DFT results

amorphous InZnO_x (In/Zn = 1/3), Zn atom (bonded to 4 O at 1.91 to 1.99 Å), defect-free, melt-quenched sample 1 by HSE06 on r2SCAN geometries (remark: such values missed their lab check; a learned potential made the glass) -> quadrupole coupling C_Q of ⁶⁷Zn -11.7 MHz